Computed values

[PBEsol on r2SCAN+rVV10 geometries] Sc-doped anatase TiO2 with 2 Sc substituting for Ti and 1 oxygen vacancy per 24 formula units, stress-free Pmm2 phase, lowest-energy configuration sampled, parent anatase axes ordered a ≤ b (remark: not checked against measurements): average BEC of Ti along a = 6.42 e, average Ti Born charge Z* parallel to b = 6.17 e, mean Born effective charge Z*cc of Ti = 5.57 e, average BEC of Sc along a = 4.76 e, average Sc Born charge Z* parallel to b = 3.48 e, mean Born effective charge Z*cc of Sc = 4.22 e
[PBEsol on r2SCAN+rVV10 geometries] TiO2 with a rutile-type crystal structure, (001)-oriented I212121 film, biaxial misfit strain um = +1%, parent rutile cell axes ordered a ≤ b (remark: not checked against measurements; its symmetry isn't settled): average BEC of Ti along a = 6.07 e, average Ti Born charge Z* parallel to b = 6.07 e, mean Born effective charge Z*cc of Ti = 7.65 e, average BEC of O along a = -3.04 e, average O Born charge Z* parallel to b = -3.04 e, mean Born effective charge Z*cc of O = -3.82 e
[PBEsol on r2SCAN+rVV10 geometries] rutile cell of 8 TiO2 formula units in which 1 Y and 1 V occupy Ti sites, most stable of the configurations tested, unstressed, monoclinic Cm, axes as in ideal rutile with a ≤ b (remark: not checked against measurements; functionals give different forms of the rutile cell): average BEC of Ti along a = 5.61 e, average Ti Born charge Z* parallel to b = 5.61 e, mean Born effective charge Z*cc of Ti = 6.58 e, average BEC of Y along a = 4.32 e, average Y Born charge Z* parallel to b = 4.32 e, mean Born effective charge Z*cc of Y = 5.27 e
[PBEsol on r2SCAN+rVV10 geometries] rutile (110) TiO2/GeO2 SL, 2 and 1 cation planes in turn, stress-free, space group Cmmm, the ideal rutile cell's axes a ≤ b (remark: not checked against measurements): average BEC of Ti along a = 5.70 e, average Ti Born charge Z* parallel to b = 5.70 e, mean Born effective charge Z*cc of Ti = 7.66 e, average BEC of Ge along a = 4.88 e, average Ge Born charge Z* parallel to b = 4.88 e, mean Born effective charge Z*cc of Ge = 4.47 e
[PBEsol on r2SCAN+rVV10 geometries] perovskite CaTiO3 with 4 Ca replaced by La and 4 Ti by Ga in a supercell of 8 formula units, one special quasirandom structure, stress-free, space group P1, pseudo-cubic axes ordered a ≤ b ≤ c (remark: not checked against measurements): average BEC of Ti along a = 6.06 e, average Ti Born charge Z* parallel to b = 6.07 e, mean Born effective charge Z*cc of Ti = 5.97 e, average BEC of Ga along a = 3.75 e, average Ga Born charge Z* parallel to b = 3.68 e, mean Born effective charge Z*cc of Ga = 3.65 e
[PBEsol on r2SCAN+rVV10 geometries] Al-doped rutile TiO2 with 1 Al replacing Ti and 1 interstitial H per 16 formula units, lowest in energy of the arrangements tried, relaxed to σij = 0, P1 space group, indexed on the ideal rutile cell with a ≤ b (remark: not checked against measurements; the rutile cell can't hold a distortion that may lower it): average BEC of Ti along a = 5.87 e, average Ti Born charge Z* parallel to b = 6.02 e, mean Born effective charge Z*cc of Ti = 7.30 e, average BEC of Al along a = 3.77 e, average Al Born charge Z* parallel to b = 3.75 e, mean Born effective charge Z*cc of Al = 3.88 e
[PBEsol on r2SCAN+rVV10 geometries] rutile cell of 8 TiO2 formula units in which 2 Al and 2 Ta occupy Ti sites, lowest arrangement found, stress-free, space group Imma, the ideal rutile cell's axes a ≤ b (remark: not checked against measurements): average BEC of Ti along a = 5.20 e, average Ti Born charge Z* parallel to b = 5.20 e, mean Born effective charge Z*cc of Ti = 7.36 e, average BEC of Al along a = 3.52 e, average Al Born charge Z* parallel to b = 3.52 e, mean Born effective charge Z*cc of Al = 3.80 e
[PBEsol on r2SCAN+rVV10 geometries] Sn-alloyed anatase TiO2 with 2 Sn on the Ti sublattice per 8 formula units, single quasirandom supercell with C2/m symmetry at zero stress, a ≤ b along the ideal anatase axes (remark: not checked against measurements): average BEC of Ti along a = 6.16 e, average Ti Born charge Z* parallel to b = 6.00 e, mean Born effective charge Z*cc of Ti = 5.31 e, average BEC of Sn along a = 4.73 e, average Sn Born charge Z* parallel to b = 4.82 e, mean Born effective charge Z*cc of Sn = 4.70 e
[PBEsol on r2SCAN+rVV10 geometries] rutile TiO2 with 1 In for Ti and 1 Sb for Ti in 8 formula units, lowest arrangement found, stress-free, space group Cm, the ideal rutile cell's axes a ≤ b (remark: not checked against measurements): average BEC of Ti along a = 5.72 e, average Ti Born charge Z* parallel to b = 5.72 e, mean Born effective charge Z*cc of Ti = 7.11 e, average BEC of Sb along a = 5.89 e, average Sb Born charge Z* parallel to b = 5.89 e, mean Born effective charge Z*cc of Sb = 5.28 e
[PBEsol on r2SCAN+rVV10 geometries] Sn-alloyed anatase TiO2 with 5 Sn on the Ti sublattice per 8 formula units, single quasirandom supercell with P2 symmetry at zero stress, a ≤ b along the ideal anatase axes (remark: not checked against measurements): average BEC of Ti along a = 5.29 e, average Ti Born charge Z* parallel to b = 5.29 e, mean Born effective charge Z*cc of Ti = 4.92 e, average BEC of Sn along a = 4.53 e, average Sn Born charge Z* parallel to b = 4.53 e, mean Born effective charge Z*cc of Sn = 4.34 e
[PBEsol on r2SCAN+rVV10 geometries] perovskite (CaTiO3)_8 containing 3 substitutional Zr at Ti positions, one special quasirandom structure, stress-free, space group P1, pseudo-cubic axes ordered a ≤ b ≤ c (remark: not checked against measurements): average BEC of Ti along a = 6.30 e, average Ti Born charge Z* parallel to b = 6.27 e, mean Born effective charge Z*cc of Ti = 6.07 e, average BEC of O along a = -2.86 e, average O Born charge Z* parallel to b = -2.88 e, mean Born effective charge Z*cc of O = -2.88 e
[PBEsol on r2SCAN+rVV10 geometries] rutile (001) TiO2/SnO2 SL, alternating blocks of 2 and 2 cation planes, no applied stress, P-421m, directions indexed on the ideal rutile cell, taking a ≤ b (remark: not checked against measurements): average BEC of Ti along a = 6.37 e, average Ti Born charge Z* parallel to b = 6.37 e, mean Born effective charge Z*cc of Ti = 6.29 e, average BEC of Sn along a = 4.17 e, average Sn Born charge Z* parallel to b = 4.17 e, mean Born effective charge Z*cc of Sn = 5.41 e
[PBEsol on r2SCAN+rVV10 geometries] rutile cell of 8 TiO2 formula units in which 2 In and 1 W occupy Ti sites, lowest-energy ordering found, stress-free Imm2 structure, ideal rutile setting with a ≤ b (remark: not checked against measurements): average BEC of Ti along a = 5.47 e, average Ti Born charge Z* parallel to b = 5.47 e, mean Born effective charge Z*cc of Ti = 6.47 e, average BEC of W along a = 6.28 e, average W Born charge Z* parallel to b = 6.28 e, mean Born effective charge Z*cc of W = 7.29 e
[PBEsol on r2SCAN+rVV10 geometries] TiO2 with a rutile-type crystal structure, (110) film strained 25% of the way to the lattice of WO2, space group Imma, the ideal rutile cell's axes a ≤ b (remark: not checked against measurements): average BEC of Ti along a = 6.01 e, average Ti Born charge Z* parallel to b = 6.01 e, mean Born effective charge Z*cc of Ti = 7.60 e, average BEC of O along a = -3.00 e, average O Born charge Z* parallel to b = -3.00 e, mean Born effective charge Z*cc of O = -3.80 e
[PBEsol on r2SCAN+rVV10 geometries] TiO2 with a rutile-type crystal structure, (101) film strained 50% of the way to the lattice of IrO2, space group P21/c, the ideal rutile cell's axes (remark: not checked against measurements): average BEC of Ti along a = 6.40 e, average Ti Born charge Z* parallel to b = 6.24 e, mean Born effective charge Z*cc of Ti = 7.63 e, average BEC of O along a = -3.20 e, average O Born charge Z* parallel to b = -3.12 e, mean Born effective charge Z*cc of O = -3.82 e
[PBEsol on r2SCAN+rVV10 geometries] rutile TiO2 with 4 F for O and 1 Ti vacancy in 8 formula units, lowest arrangement found, stress-free, space group C2/m, the ideal rutile cell's axes a ≤ b (remark: not checked against measurements): average BEC of Ti along a = 5.79 e, average Ti Born charge Z* parallel to b = 5.79 e, mean Born effective charge Z*cc of Ti = 6.53 e, average BEC of O along a = -2.90 e, average O Born charge Z* parallel to b = -2.90 e, mean Born effective charge Z*cc of O = -3.16 e